DFT results

MgZr₂Pd₉ (P4/mmm, No. 123) by r2SCAN meta-GGA -> states at the Fermi level per eV per atom of its element (Zr 4d) 0.45, states at the Fermi level per eV per atom of its element (Pd 4d) 0.26
Sc₅Pt₉Si₇ (P-6, No. 174) by r2SCAN meta-GGA -> states at the Fermi level per eV per atom of its element (Sc 3d) 0.27, states at the Fermi level per eV per atom of its element (Pt 5d) 0.080, states at the Fermi level per eV per atom of its element (Si 3p) 0.14
La₉In₄C (I4/m, No. 87) by r2SCAN meta-GGA -> states at the Fermi level per eV per atom of its element (La 5d) 0.69, states at the Fermi level per eV per atom of its element (La 4f) 0.056, states at the Fermi level per eV per atom of its element (In 5s) 0.017, states at the Fermi level per eV per atom of its element (In 5p) 0.24, states at the Fermi level per eV per atom of its element (C 2p) 0.052
SrPdZn₂Si (Imm2, No. 44) by r2SCAN meta-GGA -> states at the Fermi level per eV per atom of its element (Sr 4d) 0.59, states at the Fermi level per eV per atom of its element (Pd 4d) 0.26, states at the Fermi level per eV per atom of its element (Zn 3d) 0.012, states at the Fermi level per eV per atom of its element (Si 3p) 0.59
Y₃Rh₄In (P4/mmm, No. 123) by r2SCAN meta-GGA -> states at the Fermi level per eV per atom of its element (Y 4d) 0.28, states at the Fermi level per eV per atom of its element (Rh 4d) 0.39, states at the Fermi level per eV per atom of its element (In 5s) 0.030, states at the Fermi level per eV per atom of its element (In 5p) 0.38
Zr₆Cu₅Zn (Immm, No. 71) by r2SCAN meta-GGA -> states at the Fermi level per eV per atom of its element (Zr 4d) 0.70, states at the Fermi level per eV per atom of its element (Cu 3d) 0.098, states at the Fermi level per eV per atom of its element (Zn 3d) 0.013
CaLa₄Zn₅ (P4/mmm, No. 123) by r2SCAN meta-GGA -> states at the Fermi level per eV per atom of its element (Ca 3d) 0.48, states at the Fermi level per eV per atom of its element (La 5d) 1.19, states at the Fermi level per eV per atom of its element (La 4f) 0.13, states at the Fermi level per eV per atom of its element (Zn 3d) 0.013
MgZrMo (P4/nmm, No. 129) by r2SCAN meta-GGA -> states at the Fermi level per eV per atom of its element (Zr 4d) 1.12, states at the Fermi level per eV per atom of its element (Mo 4d) 0.52
LaIr2GaSi (P4/nmm) by r2SCAN meta-GGA -> states at the Fermi level per eV per atom of its element (La 5d) 0.82, states at the Fermi level per eV per atom of its element (La 4f) 0.11, states at the Fermi level per eV per atom of its element (Ir 5d) 0.44, states at the Fermi level per eV per atom of its element (Ga 4s) 0.070, states at the Fermi level per eV per atom of its element (Ga 4p) 0.69, states at the Fermi level per eV per atom of its element (Si 3p) 0.26
Ca₂Pd₃Al₅ (Ibam, No. 72) by r2SCAN meta-GGA -> states at the Fermi level per eV per atom of its element (Ca 3d) 0.40, states at the Fermi level per eV per atom of its element (Pd 4d) 0.18, states at the Fermi level per eV per atom of its element (Al 3p) 0.43
SrIrO3 (C2/c) by r2SCAN meta-GGA -> states at the Fermi level per eV per atom of its element (Sr 4d) 0.039, states at the Fermi level per eV per atom of its element (Ir 5d) 1.09, states at the Fermi level per eV per atom of its element (O 2p) 0.22
V₃WMo₃ (P2₁/m, No. 11) by r2SCAN meta-GGA -> states at the Fermi level per eV per atom of its element (V 3d) 0.63, states at the Fermi level per eV per atom of its element (W 5d) 0.30, states at the Fermi level per eV per atom of its element (Mo 4d) 0.32
LaFeC₂ (P4₁, No. 76) by r2SCAN meta-GGA -> states at the Fermi level per eV per atom of its element (La 5d) 0.031, states at the Fermi level per eV per atom of its element (La 4f) 0.008, states at the Fermi level per eV per atom of its element (Fe 3d) 0.083, states at the Fermi level per eV per atom of its element (C 2p) 0.018
MgPd₆Al (P4/mmm, No. 123) by r2SCAN meta-GGA -> states at the Fermi level per eV per atom of its element (Pd 4d) 0.89, states at the Fermi level per eV per atom of its element (Al 3p) 0.12
LaCo₂Ga₅ (Immm, No. 71) by r2SCAN meta-GGA -> states at the Fermi level per eV per atom of its element (La 5d) 0.41, states at the Fermi level per eV per atom of its element (La 4f) 0.11, states at the Fermi level per eV per atom of its element (Co 3d) 0.97, states at the Fermi level per eV per atom of its element (Ga 4s) 0.026, states at the Fermi level per eV per atom of its element (Ga 4p) 0.24
dhcp Gd (P63/mmc) by r2SCAN meta-GGA -> states at the Fermi level per eV per atom of its element (Gd 5d) 0.57, states at the Fermi level per eV per atom of its element (Gd 4f) 0.017